First-principles data

rhombohedral Mg₃TiRh₄ in R-3m | PET-OMAD-S (machine-learned potential) | lowest optical phonon frequency at Γ (imaginary shown as negative): 116.8 cm^-1
orthorhombic Cu₂GeSe₃ in Cmc2₁ | SevenNet-0 (machine-learned potential) | lowest optical phonon frequency at Γ (imaginary shown as negative): 42.62 cm^-1
tetragonal NbV₄W₅ in P4/mmm | SevenNet-0 (machine-learned potential) | lowest optical phonon frequency at Γ (imaginary shown as negative): 32.98 cm^-1
orthorhombic Cu₂GeSTe₂ in Imm2 | PET-MAD-S 1.6 (machine-learned potential) | lowest optical phonon frequency at Γ (imaginary shown as negative): 45.72 cm^-1
Au3Ag4 in Immm | MACE-MPA-0 (machine-learned potential) | lowest optical phonon frequency at Γ (imaginary shown as negative): 33.78 cm^-1
orthorhombic K₃H₂F in Immm | SevenNet-l3i5 (machine-learned potential) | lowest optical phonon frequency at Γ (imaginary shown as negative): 96.01 cm^-1
ZrCoNiSn in F-43m | MACE-MPA-0 (machine-learned potential) | lowest optical phonon frequency at Γ (imaginary shown as negative): 86.62 cm^-1
hexagonal Ca₂Mg₆Y in P6/mmm | DFT-PBEsol | lowest optical phonon frequency at Γ (imaginary shown as negative): 85.46 cm^-1
NaLiSeO4 in I-4 | SevenNet-0 (machine-learned potential) | lowest optical phonon frequency at Γ (imaginary shown as negative): 117.1 cm^-1
Cd2HgS2Te in I-4m2 | SevenNet-l3i5 (machine-learned potential) | lowest optical phonon frequency at Γ (imaginary shown as negative): 33.48 cm^-1
SrMgAg in P4/nmm | PET-OMat-S (machine-learned potential) | lowest optical phonon frequency at Γ (imaginary shown as negative): 67.79 cm^-1
cubic Ca₆Sn₂O in Fm-3m | DFT-PBEsol | lowest optical phonon frequency at Γ (imaginary shown as negative): 35.29 cm^-1
hexagonal TiRhP in P-62m | SevenNet-l3i5 (machine-learned potential) | lowest optical phonon frequency at Γ (imaginary shown as negative): -76.92 cm^-1
TiCo2Al3 in P4/mmm | DFT-PBEsol | lowest optical phonon frequency at Γ (imaginary shown as negative): 156.4 cm^-1
Ag2In3 in P4/mbm | PET-OMat-S (machine-learned potential) | lowest optical phonon frequency at Γ (imaginary shown as negative): 20.32 cm^-1
monoclinic Hf₃S₄Te₂ in C2/m | rVV10 | lowest optical phonon frequency at Γ (imaginary shown as negative): 46.42 cm^-1
tetragonal Al₂SiSe in I-42d | DFT-PBEsol | lowest optical phonon frequency at Γ (imaginary shown as negative): 87.73 cm^-1
tetragonal Y₄CSn₂ in I4/mmm | DFT-PBEsol | lowest optical phonon frequency at Γ (imaginary shown as negative): 84.29 cm^-1
orthorhombic ScPtGaAl in Cmc2₁ | DFT-PBEsol | lowest optical phonon frequency at Γ (imaginary shown as negative): 92.18 cm^-1
tetragonal Pt₄AgCu₅ in P4/mmm | PET-MAD-S 1.6 (machine-learned potential) | lowest optical phonon frequency at Γ (imaginary shown as negative): 42.10 cm^-1
trigonal MoZnInF₆ in P312 | DFT-PBEsol | lowest optical phonon frequency at Γ (imaginary shown as negative): 57.83 cm^-1
rhombohedral CoRhF₆ in R-3 | CHGNet 0.3.0 (machine-learned potential) | lowest optical phonon frequency at Γ (imaginary shown as negative): 97.68 cm^-1
Cu2InAlSe4 in I-42m | DFT-PBEsol | lowest optical phonon frequency at Γ (imaginary shown as negative): 54.07 cm^-1
Ta3TiC3Si in Cm | PET-OMat-S (machine-learned potential) | lowest optical phonon frequency at Γ (imaginary shown as negative): 114.6 cm^-1